{"formula": "potassium oxide (KO2)", "sg": "C2/c, no. 15", "xc": "HSE06+D3", "remark": "the magnetic order is undecided", "magnetization M [μB per atom]": 0.33}
{"formula": "Ra4Ba4PtHf7O24", "sg": "P-3m1, no. 164", "xc": "DFT (r2SCAN)", "magnetization M [μB per atom]": 0.00}